{"formula": "ordered Hf0.8Zr0.2S1.2Se0.8", "sg": "P3m1, no. 156", "xc": "PET-OMat-S+D3(BJ) (machine-learned potential)", "softest optical mode frequency at q = 0 (negative if unstable) [cm^-1]": 15.43}
{"formula": "V8CrW", "sg": "C2/m", "xc": "MACE-MPA-0 (machine-learned potential)", "softest optical mode frequency at q = 0 (negative if unstable) [cm^-1]": 133.0}
{"formula": "Ga7P5As2", "sg": "I-4m2, no. 119", "xc": "MACE-MPA-0+D3(BJ) (machine-learned potential)", "softest optical mode frequency at q = 0 (negative if unstable) [cm^-1]": 53.14}
{"formula": "Ti3Ru4Sb (titanium ruthenium antimonide)", "sg": "R-3m, no. 166", "xc": "SevenNet-0 (machine-learned potential)", "softest optical mode frequency at q = 0 (negative if unstable) [cm^-1]": 81.55}
{"formula": "ordered Sr0.5Ca0.5PdAl3", "sg": "Amm2, no. 38", "xc": "PET-OMat-S (machine-learned potential)", "softest optical mode frequency at q = 0 (negative if unstable) [cm^-1]": 76.58}
{"formula": "intermetallic BaCa2Al2Ga2", "sg": "R-3m, no. 166", "xc": "PET-OMat-S (machine-learned potential)", "softest optical mode frequency at q = 0 (negative if unstable) [cm^-1]": 66.37}
{"formula": "intermetallic CaIr2In2", "sg": "P2_1/m, no. 11", "xc": "MACE-MPA-0 (machine-learned potential)", "softest optical mode frequency at q = 0 (negative if unstable) [cm^-1]": 29.18}
{"formula": "PdK2F3Cl", "sg": "Amm2, no. 38", "xc": "DFT (PBEsol)", "softest optical mode frequency at q = 0 (negative if unstable) [cm^-1]": 69.30}